r2SCAN predicts that Ca₆CBi₂ (P4/mmm) has a crystallographic density D_x of 4.29 g cm⁻³, a decomposition energy (negative if stable) of 56 meV per atom and a crystal binding energy relative to isolated atoms of 3.36 eV/atom.
r2SCAN gives CdZn2Ge3As2P4 (Fdd2) a crystallographic density D_x of 4.72 g cm⁻³, a decomposition energy (negative if stable) of 24 meV per atom and a crystal binding energy relative to isolated atoms of 3.13 eV/atom.
r2SCAN gives CaDyTiNbO₄N₂ (P2₁) a crystallographic density D_x of 6.09 g cm⁻³ and a decomposition energy (negative if stable) of 34 meV per atom.
r2SCAN predicts that PtAu2Al6 (I4/mcm) has a crystallographic density D_x of 8.22 g cm⁻³, a decomposition energy (negative if stable) of 302 meV per atom, a crystal binding energy relative to isolated atoms of 4.13 eV/atom and a total DOS at the Fermi energy of 0.39 per eV per atom.
r2SCAN+rVV10 gives In7AlSb8 (F-43m) a crystallographic density D_x of 5.52 g cm⁻³, a decomposition energy (negative if stable) of 5 meV per atom and a crystal binding energy relative to isolated atoms of 2.99 eV/atom.
r2SCAN+U gives BaNiO₂ (P4/nmm) a crystallographic density D_x of 6.37 g cm⁻³.
r2SCAN predicts that LuNiSi (Pnma) has a crystallographic density D_x of 9.11 g cm⁻³, a decomposition energy (negative if stable) of -36 meV per atom, a crystal binding energy relative to isolated atoms of 5.42 eV/atom and a total DOS at the Fermi energy of 0.46 per eV per atom.
r2SCAN predicts that Sr₂NbO₄ (I4/mmm) has a crystallographic density D_x of 5.40 g cm⁻³, a crystal binding energy relative to isolated atoms of 6.10 eV/atom and a total DOS at the Fermi energy of 0.23 per eV per atom.
r2SCAN gives GaSi₄C₄N (R3m) a crystallographic density D_x of 3.86 g cm⁻³, a decomposition energy (negative if stable) of 42 meV per atom and a crystal binding energy relative to isolated atoms of 6.05 eV/atom.
r2SCAN gives CaBeTi2O6 (Pmc21) a crystallographic density D_x of 3.89 g cm⁻³, a decomposition energy (negative if stable) of 123 meV per atom and a crystal binding energy relative to isolated atoms of 6.43 eV/atom.
r2SCAN+rVV10 gives Ca₉Sn₃Si₄O₁₆I₈ (P1) a crystallographic density D_x of 4.11 g cm⁻³ and a crystal binding energy relative to isolated atoms of 5.26 eV/atom.
vdW-DF3-opt2 gives Y₂BC (C2/m) a crystallographic density D_x of 4.52 g cm⁻³, a decomposition energy (negative if stable) of 5 meV per atom and a total DOS at the Fermi energy of 0.45 per eV per atom.
r2SCAN+rVV10 predicts that YIrTe (F-43m) has a crystallographic density D_x of 9.87 g cm⁻³, a crystal binding energy relative to isolated atoms of 5.81 eV/atom and a total DOS at the Fermi energy of 0.008 per eV per atom.
r2SCAN predicts that Sc₃Os₃BeGe₂ (P-62m) has a crystallographic density D_x of 10.42 g cm⁻³, a decomposition energy (negative if stable) of -26 meV per atom, a crystal binding energy relative to isolated atoms of 5.99 eV/atom and a total DOS at the Fermi energy of 0.64 per eV per atom.
r2SCAN gives Fe₈Co₂Ga (C2/m) a crystallographic density D_x of 8.15 g cm⁻³, a decomposition energy (negative if stable) of 45 meV per atom, a crystal binding energy relative to isolated atoms of 4.60 eV/atom and a total DOS at the Fermi energy of 0.45 per eV per atom.
r2SCAN+U gives La₂Cu₂O₅ (P-1) a crystallographic density D_x of 6.91 g cm⁻³ and a decomposition energy (negative if stable) of 26 meV per atom.
r2SCAN+U+rVV10 predicts that MgNiO₃ (R-3) has a crystallographic density D_x of 4.72 g cm⁻³ and a decomposition energy (negative if stable) of 78 meV per atom.
r2SCAN gives Ba5C24F8 (P-3) a crystallographic density D_x of 3.79 g cm⁻³, a decomposition energy (negative if stable) of 22 meV per atom, a crystal binding energy relative to isolated atoms of 6.77 eV/atom and a total DOS at the Fermi energy of 0.06 per eV per atom.
r2SCAN predicts that ZrTiNb₂O₆N₂ (P-1) has a crystallographic density D_x of 4.64 g cm⁻³, a decomposition energy (negative if stable) of 69 meV per atom and a crystal binding energy relative to isolated atoms of 6.85 eV/atom.
r2SCAN predicts that LiGaTi₂O₆ (R3) has a crystallographic density D_x of 4.51 g cm⁻³ and a crystal binding energy relative to isolated atoms of 5.95 eV/atom.
r2SCAN predicts that nickel sulfate (Cmcm) has a crystallographic density D_x of 4.03 g cm⁻³, a decomposition energy (negative if stable) of -97 meV per atom and a crystal binding energy relative to isolated atoms of 4.57 eV/atom. As measured, it has a density of 4.01 g/cm³ (orthorhombic, 298 K).
HSE06 gives MgZn₇O₈ (P3m1) a crystallographic density D_x of 5.31 g cm⁻³ and a decomposition energy (negative if stable) of 9 meV per atom.
r2SCAN+rVV10 predicts that AlGeSe₃ (R-3) has a crystallographic density D_x of 4.83 g cm⁻³, a decomposition energy (negative if stable) of 5 meV per atom and a crystal binding energy relative to isolated atoms of 3.81 eV/atom.
r2SCAN predicts that Se₅S (P2/c) has a crystallographic density D_x of 3.91 g cm⁻³, a decomposition energy (negative if stable) of 31 meV per atom and a crystal binding energy relative to isolated atoms of 2.57 eV/atom.